{"formula": "indium gallium aluminum nitride (InGaAlN3)", "sg": "Cm, #8", "case": "Cm-ordered, unlike-pair fraction 57%", "xc": "DFT-PBE", "remark": "doubtful: it includes the strain energy of another functional's geometry", "formation energy [eV per atom]": -0.49}
{"formula": "ZrSi3O8", "sg": "R3m, #160", "xc": "MACE-MPA-0 (machine-learned potential)", "formation energy [eV per atom]": -2.96}
{"formula": "rock-salt TiN", "sg": "Fm-3m", "xc": "PW91", "formation energy [eV per atom]": -1.80, "experiment": "formation enthalpy -337.6 kJ/mol (298.15 K)"}
{"formula": "tantalum niobium carbide (Ta3Nb4C7)", "sg": "C2/m, #12", "xc": "MACE-MPA-0 (machine-learned potential)", "formation energy [eV per atom]": -0.59}
{"formula": "ordered Sr0.5Ca0.5PbSe3", "sg": "I-42m, #121", "xc": "DFT (LDA)", "remark": "doubtful: it includes the strain energy of another functional's geometry", "formation energy [eV per atom]": -0.81}
{"formula": "Sc2GaPAs2", "sg": "P-6m2, #187", "xc": "DFT-PBEsol", "formation energy [eV per atom]": -0.50}
{"formula": "iridium platinum palladium silicide (IrPt2PdSi4)", "sg": "Pm, #6", "xc": "DFT (r2SCAN)", "formation energy [eV per atom]": -0.70}
{"formula": "wurtzite ZnS", "sg": "P63mc", "case": "started as wurtzite", "xc": "DFT-PBEsol", "formation energy [eV per atom]": -0.90, "experiment": "ZnS (phase not stated): formation enthalpy -205.98 kJ/mol (298.15 K)"}
{"formula": "Nb2SiN", "sg": "P4/mmm, #123", "xc": "PET-OMat-S (machine-learned potential)", "formation energy [eV per atom]": -0.19}
{"formula": "YMnS3", "sg": "P63/mmc", "xc": "DFT-PBE", "formation energy [eV per atom]": -1.27}
{"formula": "gallium aluminum oxide (GaAlO3)", "sg": "Pm-3m, #221", "xc": "DFT-PBEsol", "formation energy [eV per atom]": -1.66}
{"formula": "Ge2SeTe", "sg": "Cm", "case": "Cm order with 39% unlike pairs", "xc": "DFT-PBEsol", "formation energy [eV per atom]": -0.17}